* BiCu16Ga15Te16S16 (P1): r²SCAN with spin-orbit coupling valence-band-edge spin splitting calculated with r²SCAN 8 meV, r2SCAN k-linear spin-splitting coefficient at the VBM 0.39 eV Å, Rashba contribution to the spin texture at the valence band edge (r2SCAN) 69 %, fraction of the valence-band-edge spin texture along a single axis (r2SCAN) 87 %, r2SCAN overall share of valence-band-edge spins along a single axis 86 %
* Cu3PS2Se2 (Pmn21, no. 31): r²SCAN with spin-orbit coupling valence-band-edge spin splitting calculated with r²SCAN 7 meV, r2SCAN k-linear spin-splitting coefficient at the VBM 0.10 eV Å, Rashba contribution to the spin texture at the valence band edge (r2SCAN) 76 %, fraction of the valence-band-edge spin texture along a single axis (r2SCAN) 93 %, r2SCAN overall share of valence-band-edge spins along a single axis 93 %
* Tl3HgBr5 (I4/mcm): r²SCAN with spin-orbit coupling valence-band-edge spin splitting calculated with r²SCAN 0.000 meV, r2SCAN k-linear spin-splitting coefficient at the VBM 0.00 eV Å, Rashba contribution to the spin texture at the valence band edge (r2SCAN) 0.00 %, r²SCAN spin-splitting energy ΔE at the CBM 0.000 meV, r2SCAN k-linear spin-splitting coefficient at the CBM 0.00 eV Å
* Bi7O18Ta3 (P1, no. 1): r²SCAN with spin-orbit coupling valence-band-edge spin splitting calculated with r²SCAN 10 meV, r2SCAN k-linear spin-splitting coefficient at the VBM 0.06 eV Å, Rashba contribution to the spin texture at the valence band edge (r2SCAN) 7 %, fraction of the valence-band-edge spin texture along a single axis (r2SCAN) 80 %, r2SCAN overall share of valence-band-edge spins along a single axis 80 %
* Bi4Se3Te3 (R3m, no. 160): r²SCAN with spin-orbit coupling valence-band-edge spin splitting calculated with r²SCAN 22 meV, r²SCAN spin-splitting energy ΔE at the CBM 131 meV, r2SCAN k-linear spin-splitting coefficient at the CBM 1.75 eV Å, Rashba-like share of the spin pattern at the bottom of the conduction band (r2SCAN meta-GGA) 100 %, fraction of the CBM spin texture along a single axis (r2SCAN) 50 %
* CuPbS3Y (Pnma, no. 62): r²SCAN with spin-orbit coupling valence-band-edge spin splitting calculated with r²SCAN 0.000 meV, r2SCAN k-linear spin-splitting coefficient at the VBM 0.00 eV Å, Rashba contribution to the spin texture at the valence band edge (r2SCAN) 0.00 %, r²SCAN spin-splitting energy ΔE at the CBM 0.000 meV, r2SCAN k-linear spin-splitting coefficient at the CBM 0.00 eV Å
* stannite CuInS4Zn2: r²SCAN with spin-orbit coupling valence-band-edge spin splitting calculated with r²SCAN 0.000 meV, r2SCAN k-linear spin-splitting coefficient at the VBM 0.07 eV Å, Rashba contribution to the spin texture at the valence band edge (r2SCAN) 0.00 %, r²SCAN spin-splitting energy ΔE at the CBM 0.000 meV, r2SCAN k-linear spin-splitting coefficient at the CBM 0.02 eV Å
* wurtzite-stannite Cu2MgSe4Si: r²SCAN with spin-orbit coupling valence-band-edge spin splitting calculated with r²SCAN 0.000 meV, r2SCAN k-linear spin-splitting coefficient at the VBM 0.02 eV Å, Rashba contribution to the spin texture at the valence band edge (r2SCAN) 0.00 %, r²SCAN spin-splitting energy ΔE at the CBM 0.000 meV, r2SCAN k-linear spin-splitting coefficient at the CBM 0.02 eV Å
* Hg2INaO2 (P6222, no. 180): r²SCAN with spin-orbit coupling valence-band-edge spin splitting calculated with r²SCAN 5 meV, valence-band-edge Rashba constant calculated with r²SCAN 0.15 eV Å, fraction of the valence-band-edge spin texture along a single axis (r2SCAN) 78 %, r2SCAN overall share of valence-band-edge spins along a single axis 69 %, r²SCAN spin-splitting energy ΔE at the CBM 0.000 meV
* Hg2CdZnS4 (I-42m): r²SCAN with spin-orbit coupling valence-band-edge spin splitting calculated with r²SCAN 0.000 meV, r2SCAN k-linear spin-splitting coefficient at the VBM 0.22 eV Å, Rashba contribution to the spin texture at the valence band edge (r2SCAN) 0.00 %, r²SCAN spin-splitting energy ΔE at the CBM 0.000 meV, r2SCAN k-linear spin-splitting coefficient at the CBM 0.07 eV Å
* As4Ga4HgS (R3m, no. 160): r²SCAN with spin-orbit coupling valence-band-edge spin splitting calculated with r²SCAN 0.000 meV, r2SCAN k-linear spin-splitting coefficient at the VBM 0.06 eV Å, Rashba contribution to the spin texture at the valence band edge (r2SCAN) 0.00 %, r²SCAN spin-splitting energy ΔE at the CBM 0.000 meV, r2SCAN k-linear spin-splitting coefficient at the CBM 0.31 eV Å
* As2O2Sr2Zn3 (I4/mmm, no. 139): r²SCAN with spin-orbit coupling valence-band-edge spin splitting calculated with r²SCAN 0.000 meV, r2SCAN k-linear spin-splitting coefficient at the VBM 0.00 eV Å, Rashba contribution to the spin texture at the valence band edge (r2SCAN) 0.00 %, r²SCAN spin-splitting energy ΔE at the CBM 0.000 meV, r2SCAN k-linear spin-splitting coefficient at the CBM 0.00 eV Å
* HfO6Sr4 (R-3c, no. 167): r²SCAN with spin-orbit coupling valence-band-edge spin splitting calculated with r²SCAN 0.000 meV, r2SCAN k-linear spin-splitting coefficient at the VBM 0.00 eV Å, Rashba contribution to the spin texture at the valence band edge (r2SCAN) 0.00 %, r²SCAN spin-splitting energy ΔE at the CBM 0.000 meV, r2SCAN k-linear spin-splitting coefficient at the CBM 0.00 eV Å
* Cu2CdSnSe2S2 (C2): r²SCAN with spin-orbit coupling valence-band-edge spin splitting calculated with r²SCAN 13 meV, r2SCAN k-linear spin-splitting coefficient at the VBM 0.42 eV Å, Rashba contribution to the spin texture at the valence band edge (r2SCAN) 38 %, fraction of the valence-band-edge spin texture along a single axis (r2SCAN) 81 %, r2SCAN overall share of valence-band-edge spins along a single axis 81 %
* Br6Li2Ti (R-3, no. 148): r²SCAN with spin-orbit coupling valence-band-edge spin splitting calculated with r²SCAN 0.000 meV, r2SCAN k-linear spin-splitting coefficient at the VBM 0.00 eV Å, Rashba contribution to the spin texture at the valence band edge (r2SCAN) 0.00 %, r²SCAN spin-splitting energy ΔE at the CBM 0.000 meV, r2SCAN k-linear spin-splitting coefficient at the CBM 0.00 eV Å
* YBiSe3 (R3m): r²SCAN with spin-orbit coupling valence-band-edge spin splitting calculated with r²SCAN 98 meV, r2SCAN k-linear spin-splitting coefficient at the VBM 1.11 eV Å, Rashba contribution to the spin texture at the valence band edge (r2SCAN) 100 %, fraction of the valence-band-edge spin texture along a single axis (r2SCAN) 50 %, r2SCAN overall share of valence-band-edge spins along a single axis 50 %
* wurtz-stannite AgCd2GaS4: r²SCAN with spin-orbit coupling valence-band-edge spin splitting calculated with r²SCAN 0.000 meV, r2SCAN k-linear spin-splitting coefficient at the VBM 0.05 eV Å, Rashba contribution to the spin texture at the valence band edge (r2SCAN) 0.00 %, r²SCAN spin-splitting energy ΔE at the CBM 0.000 meV, r2SCAN k-linear spin-splitting coefficient at the CBM 0.02 eV Å